First-principles data

Within TASK, O-vacancy defect near the interface of an amorphous SiO₂ film on amorphous InGaZnO₄ (model #2) (2.3 Å into the amorphous InGaZnO4 from interface 1, at a site bonded to 1 Ga + 1 In + 1 Zn) (remark: one site in one model; a metastable level in HSE06; includes a wider rearrangement of the stack; the same calculation in HSE06 missed its lab check) is found to have a transition level above valence band of amorphous InGaZnO4 (+1/0) of 1.34 eV. substitutional N on an O site near the amorphous Al₂O₃/amorphous InGaZnO₄ interface (2.5 Å into the amorphous InGaZnO4 from interface 1) was studied in HISS (remark: one site in one model; includes a wider rearrangement of the stack; its depth differs with its charge; the same calculation in HSE06 missed its lab check), where its transition level above valence band of amorphous InGaZnO4 (+3/+1) equals 2.34 eV.